DFT results

Q: What does r2SCAN+rVV10 give for a surface Ir atom (bonded to 9 Ir, and to F of the adsorbate; level with the adsorbate-free surface's top heavy atom; one of 2 alike) beside reacted XeF2 (split into Xe (on Ir) and 2 × F (on Ir)) on adsorbate-free Ir (111) facet (surface coverage 0.98 nm⁻²) (remark: other products may be lower)?
A: The Ir-Ir bond length (min) is 2.67 Å, the length of the longest iridium–iridium bond is 2.77 Å and the surface–adsorbate Ir–F bond length is 1.94 Å.